Calculated properties

DFT (r2SCAN) run on SrPtAuGa2 (P4/nmm) finished: resistivity times mean free path along worst axis = 25.2 ×10⁻¹⁶ Ω m²
DFT (r2SCAN) run on C2 Sb1 Si1 Zr4 (P-6m2) finished: resistivity times mean free path along worst axis = 22.2 ×10⁻¹⁶ Ω m²